1. Ru(0001) with one fcc-bound H atom per top-layer Ru atom, C atom (in C8H21HfO4; bonded to 2 H, O and C; C-O 1.45 Å, C-C 1.51 Å) of reacted Hf(OEt)4 (turned into C8H21HfO4 (with H from the slab, on Ru)), adsorbed at an areal density of 0.63/nm²: r²SCAN ΔSCF on r²SCAN+rVV10 geometries (remark: its lab check passed, but had no case like this; other products may be lower) C 1s BE (vs. E_F, one-point calibration to experiment) 286.50 eV
2. bare Rh(111) surface, C atom (bonded to 3 H and Si; one of 3 alike) of intact adsorbed SiMe3(OH), adsorbed at an areal density of 1.01/nm²: PBEsol ΔSCF on r²SCAN+rVV10 geometries (remark: its lab check passed, but had no case like this) C 1s BE (vs. E_F, one-point calibration to experiment) 283.81 eV
3. bare Ir(111) surface, C atom (bonded to 2 H, N and C; C-N 1.47 Å, C-C 1.52 Å; one of 3 alike) of intact adsorbed Zr(NEtMe)4, adsorbed at an areal density of 0.63/nm²: PBEsol ΔSCF on r²SCAN+rVV10 geometries (remark: its lab check passed, but had no case like this) C 1s BE (vs. E_F, one-point calibration to experiment) 284.66 eV
4. bare rutile TiO2(110), C atom (in C5H7O2; bonded to H and 2 C) of reacted acetylacetone (enol) (split into C5H7O2 (on Ti) and H (on O)), coverage 0.87 per nm²: PBEsol ΔSCF on r²SCAN+rVV10 geometries (remark: other products may be lower) C 1s BE (vs. E_vac of the adsorbate-free surface, one-point calibration to experiment) 290.12 eV
5. hydroxylated monoclinic (-111) HfO2 with surface densities of 2.3 × 10¹⁴ cm⁻² terminal OH, 2.3 × 10¹⁴ cm⁻² bridging OH and 2.3 × 10¹⁴ cm⁻² H2O, C atom (bonded to H, O and 2 C) of intact adsorbed iPrOH, adsorbed at an areal density of 0.76/nm²: HSE06 ΔSCF on r²SCAN+rVV10 geometries (remark: its lab check passed, but had no case like this) C 1s BE (vs. E_vac of the adsorbate-free surface, one-point calibration to experiment) 291.97 eV
6. clean NiSi(010) (Pnma setting, b the shortest axis), C atom (bonded to O and Ni) of intact adsorbed Ni(CO)4, adsorbed at an areal density of 0.89/nm²: RPBE ΔSCF on r²SCAN+rVV10 geometries (remark: its lab check passed, but had no case like this; the thin slab distorts; the surface is metastable, as it has a lower form; partly dissociated, with a bond stretched by over 18%; at best metastable, as a reacted form is lower) C 1s BE (vs. E_F, one-point calibration to experiment) 286.19 eV
7. siloxane-terminated α-quartz SiO2(0001) surface, C atom (bonded to 3 H and Al; one of 2 alike) of intact adsorbed AlMe2Cl, adsorbed at an areal density of 0.70/nm²: PBEsol ΔSCF on r²SCAN+rVV10 geometries (remark: its lab check passed, but had no case like this) C 1s BE (vs. E_vac of the adsorbate-free surface, one-point calibration to experiment) 288.54 eV
8. hydroxyl-covered (0001) face of alpha-Al2O3 bearing 15.3 bridged OH groups per square nanometre, C atom (bonded to 3 H and C; one of 6 alike) of intact adsorbed In(acac)3, adsorbed at an areal density of 0.73/nm²: r²SCAN ΔSCF on r²SCAN+rVV10 geometries (remark: its lab check passed, but had no case like this) C 1s BE (vs. E_vac of the adsorbate-free surface, one-point calibration to experiment) 289.58 eV
9. bare Ge(100), with buckled dimers (p(2×2)), C atom (in C4H10N; bonded to 3 H and C; one of 2 alike) of the adsorbed product of the step SiH2(NEt2)2 → SiH2(NEt2)* + NEt2*, coverage 0.78 per nm²: PBEsol ΔSCF on r²SCAN+rVV10 geometries (remark: its lab check passed, but had no case like this; the product may have lower forms) C 1s BE (vs. E_vac of the adsorbate-free surface, one-point calibration to experiment) 289.63 eV
10. OH-terminated β-Ga2O3(010) with 5.8 terminal and 5.8 bridging hydroxyls per nm², C atom (in C4H10Ga; bonded to 3 H and C; C-C 1.54 Å) of the adsorbed product of the step O-H* + GaEt3 → O-GaEt2* + C2H6, adsorbed at an areal density of 0.73/nm²: PBEsol ΔSCF on r²SCAN+rVV10 geometries (remark: its lab check passed, but had no case like this; the product may have lower forms) C 1s BE (vs. E_vac of the adsorbate-free surface, one-point calibration to experiment) 289.48 eV
11. CH3-terminated Si(111) (one CH3 per surface Si atom), C atom (in C2H4; bonded to 2 H and C, and to C of the surface) of reacted C2H4 (turned into C3H7 (with CH3 from the slab, on Si)), adsorbed at an areal density of 0.87/nm²: PBEsol ΔSCF on r²SCAN+rVV10 geometries (remark: other products may be lower) C 1s BE (vs. E_vac of the adsorbate-free surface, one-point calibration to experiment) 288.97 eV
12. bare In0.5Ga0.5As(110), C atom (in C2H6Ga; bonded to 3 H and Ga; one of 2 alike) of reacted GaMe3 (split into C2H6Ga (on As) and CH3 (on Ga)), coverage 0.69 per nm²: HSE06 ΔSCF on r²SCAN+rVV10 geometries (remark: its lab check passed, but had no case like this; the alloy is an ordered stand-in; other products may be lower) C 1s BE (vs. E_vac of the adsorbate-free surface, one-point calibration to experiment) 288.70 eV
13. bare cubic TaN(100), distorted, C atom (bonded to H and 2 C, and to Ta of the surface; C-C 1.39 to 1.52 Å, C-surface Ta 2.47 Å) of intact adsorbed Ru(EtCp)2, coverage 0.65 per nm²: PBEsol ΔSCF on r²SCAN+rVV10 geometries (remark: its lab check passed, but had no case like this; the thin slab distorts; the surface is metastable, as it has a lower form; a lower magnetic state wasn't used; partly dissociated, with a bond stretched by over 18%; the slab is probably too thin, so it may be 0.4 eV off; a bond of the surface opens) C 1s BE (vs. E_F, one-point calibration to experiment) 284.07 eV
14. bare Co(0001) surface, C atom (bonded to 2 H, O and C) of intact adsorbed BuOH, adsorbed at an areal density of 1.19/nm²: r²SCAN ΔSCF on r²SCAN+rVV10 geometries (remark: its lab check passed, but had no case like this) C 1s BE (vs. E_F, one-point calibration to experiment) 286.46 eV
15. fluorinated wurtzite ZnO(10-10) (F coverage 11.9 nm⁻²), C atom (bonded to H and 2 C) of intact adsorbed acetylacetone (enol), adsorbed at an areal density of 0.75/nm²: r²SCAN ΔSCF on r²SCAN+rVV10 geometries (remark: its lab check passed, but had no case like this; the surface is metastable, as it has a lower form; at best metastable, as a reacted form is lower; a bond of the surface opens) C 1s BE (vs. E_vac of the adsorbate-free surface, one-point calibration to experiment) 291.23 eV
16. bare W(110) surface, C atom (in C11H10Co2O5; bonded to O and Co, and to 3 W of the surface; one of 3 alike) of the adsorbed product of the step CCTBA → CO* + C11H10Co2O5* (CCTBA dissociates at its Co-C bond), adsorbed at an areal density of 0.88/nm²: PBEsol ΔSCF on r²SCAN+rVV10 geometries (remark: its lab check passed, but had no case like this; the product may have lower forms) C 1s BE (vs. E_F, one-point calibration to experiment) 285.02 eV
17. clean 4H-SiC(11-20) surface, C atom (in CH3; bonded to 3 H, and to C of the surface) of reacted InMe3 (split into CH3In (on C and Si), CH3 (on Si) and CH3 (on C)), adsorbed at an areal density of 0.93/nm²: r²SCAN ΔSCF on r²SCAN+rVV10 geometries (remark: its lab check passed, but had no case like this; other products may be lower) C 1s BE (vs. E_vac of the adsorbate-free surface, one-point calibration to experiment) 289.93 eV, ΔE_B(C 1s) relative to the substrate line 2.13 eV, C 1s BE shift from the substrate line (initial-state part only) 1.01 eV, final-state contribution to the C 1s core-level shift relative to the substrate peak 1.12 eV
18. bare Cu2O(111), C atom (in C2H5; bonded to 2 H and C, and to O of the surface) of reacted GaEt3 (split into C4H10Ga (on O) and C2H5CuO (with CuO from the slab, with no bond to the surface)), coverage 0.81 per nm²: PBEsol ΔSCF on r²SCAN+rVV10 geometries (remark: its lab check passed, but had no case like this; another termination may be more stable; the surface is metastable, as it has a lower form; includes a rearrangement of the slab; other products may be lower) C 1s BE (vs. E_vac of the adsorbate-free surface, one-point calibration to experiment) 290.94 eV
19. pristine InP(110), C atom (bonded to O and 2 C) of intact adsorbed hexafluoroacetylacetone (enol), adsorbed at an areal density of 0.68/nm²: PBEsol ΔSCF on r²SCAN+rVV10 geometries (remark: its lab check passed, but had no case like this) C 1s BE (vs. E_vac of the adsorbate-free surface, one-point calibration to experiment) 291.03 eV
20. AlN(0001), with three F for every four top Al atoms, C atom (bonded to 2 C and N) of intact adsorbed aniline, coverage 1.00 per nm²: HSE06 ΔSCF on r²SCAN+rVV10 geometries (remark: its lab check passed, but had no case like this; the slab has an unscreened polarization field; the slab's own field lowers the top's lines by roughly 0.55 eV against the substrate's; a bond of the surface opens) C 1s BE (vs. E_vac of the adsorbate-free surface, one-point calibration to experiment) 292.91 eV
21. hydroxylated hexagonal La2O3(0001), with 10.0 OH per nm², C atom (in C9H24N3Zr; bonded to 3 H and N; one of 3 alike) of the adsorbed product of the step O-H* + Zr(NEtMe)4 → O-Zr(NEtMe)3* + HNEtMe, coverage 0.83 per nm²: HSE06 ΔSCF on r²SCAN+rVV10 geometries (remark: its lab check passed, but had no case like this; one of several forms of this termination; the surface is metastable, as it has a lower form; the product may have lower forms; a little less sure, as it converged slowly) C 1s BE (vs. E_vac of the adsorbate-free surface, one-point calibration to experiment) 289.35 eV
22. uncovered (111) face of CoSi2 with a terminal silicon–cobalt–silicon trilayer, C atom (in CH3; bonded to 3 H, and to Si and Co of the surface) of reacted InMe3 (split into CH3In (on Co and Si), CH3 (on Co and Si) and CH3 (on Si)), adsorbed at an areal density of 0.91/nm²: PBEsol ΔSCF on r²SCAN+rVV10 geometries (remark: its lab check passed, but had no case like this; other products may be lower) C 1s BE (vs. E_F, one-point calibration to experiment) 283.98 eV
23. amorphous InGaZnO4 with 6.9 OH per nm², C atom (in C2H7O3Sn; bonded to 3 H and O; one of 2 alike) of the adsorbed product of the step O-Sn(OMe)3* + H2O → O-Sn(OH)(OMe)2* + MeOH (earlier: Sn(OMe)4 monomer binds at O-H and loses OMe as MeOH), coverage 0.86 per nm²: r²SCAN ΔSCF on r²SCAN+rVV10 geometries (remark: its lab check passed, but had no case like this; one small patch, and a learned potential made the glass; the surface is metastable, as it has a lower form; the product may have lower forms) C 1s BE (vs. E_vac of the adsorbate-free surface, one-point calibration to experiment) 290.97 eV
24. pristine TiN(100), C atom (bonded to H and 2 C, and to Ti of the surface; one of 2 alike) of intact adsorbed CoCp(CO)2, adsorbed at an areal density of 0.86/nm²: RPBE ΔSCF on r²SCAN+rVV10 geometries (remark: its lab check passed, but had no case like this; partly dissociated, with a bond stretched by over 18%) C 1s BE (vs. E_F, one-point calibration to experiment) 284.29 eV
25. buckled-dimer Si0.5Ge0.5(100)p(2×2) surface without adsorbates, C atom (bonded to 2 H and C, and to Ge of the surface) of intact adsorbed C2H4, adsorbed at an areal density of 0.82/nm²: PBEsol ΔSCF on r²SCAN+rVV10 geometries (remark: one random arrangement of the alloy) C 1s BE (vs. E_vac of the adsorbate-free surface, one-point calibration to experiment) 288.83 eV
26. adsorbate-free β-Si3N4(0001), C atom (bonded to 3 H and N; C-N 1.49 Å; one of 6 alike) of intact adsorbed Ti(NMe2)4, adsorbed at an areal density of 0.67/nm²: PBEsol ΔSCF on r²SCAN+rVV10 geometries (remark: its lab check passed, but had no case like this; the surface is metastable, as it has a lower form; at best metastable, as a reacted form is lower) C 1s BE (vs. E_vac of the adsorbate-free surface, one-point calibration to experiment) 291.27 eV
27. bare Ta(110) surface, C atom (in C5H5Ru; bonded to H, 2 C and Ru; one of 5 alike) of the adsorbed product of the step RuCp2 → Ru(C5H5)* + C5H5*, adsorbed at an areal density of 0.81/nm²: r²SCAN ΔSCF on r²SCAN+rVV10 geometries (remark: its lab check passed, but had no case like this; the product may have lower forms) C 1s BE (vs. E_F, one-point calibration to experiment) 284.25 eV
28. bare Pd(111) surface, C atom (bonded to 3 C and Ru) of intact adsorbed Ru(EtCp)2, adsorbed at an areal density of 0.95/nm²: r²SCAN ΔSCF on r²SCAN+rVV10 geometries (remark: its lab check passed, but had no case like this; partly dissociated, with a bond stretched by over 18%) C 1s BE (vs. E_F, one-point calibration to experiment) 284.63 eV
29. bare GaAs(110), C atom (bonded to 3 H and N; one of 2 alike) of intact adsorbed HNMe2, coverage 0.74 per nm²: HSE06 ΔSCF on r²SCAN+rVV10 geometries (remark: its lab check passed, but had no case like this) C 1s BE (vs. E_vac of the adsorbate-free surface, one-point calibration to experiment) 291.15 eV
30. bare GaN(10-10), C atom (in C6H16NSi; bonded to 3 H and C; C-C 1.53 Å) of reacted SiH3(NiPr2) (split into C6H16NSi (on Ga and N) and H (on Ga)), coverage 1.01 per nm²: HSE06 ΔSCF on r²SCAN+rVV10 geometries (remark: its lab check passed, but had no case like this; other products may be lower) C 1s BE (vs. E_vac of the adsorbate-free surface, one-point calibration to experiment) 289.75 eV
31. non-crystalline Ta2O5 carrying 4.7 OH per nm² of surface, C atom (in C6H18N3Zr; bonded to 3 H and N; one of 6 alike) of the adsorbed product of the step O-H* + Zr(NMe2)4 → O-Zr(NMe2)3* + HNMe2, adsorbed at an areal density of 0.79/nm²: HSE06 ΔSCF on r²SCAN+rVV10 geometries (remark: its lab check passed, but had no case like this; one small patch, and a learned potential made the glass; the surface is metastable, as it has a lower form; the product may have lower forms) C 1s BE (vs. E_vac of the adsorbate-free surface, one-point calibration to experiment) 290.21 eV
32. pristine monoclinic ZrO2(-111), C atom (in C12H10Co2O6; bonded to H, C and 2 Co) of reacted dicobalt hexacarbonyl tert-butylacetylene (rearranged), adsorbed at an areal density of 0.75/nm²: r²SCAN ΔSCF on r²SCAN+rVV10 geometries (remark: its lab check passed, but had no case like this; other products may be lower) C 1s BE (vs. E_vac of the adsorbate-free surface, one-point calibration to experiment) 289.87 eV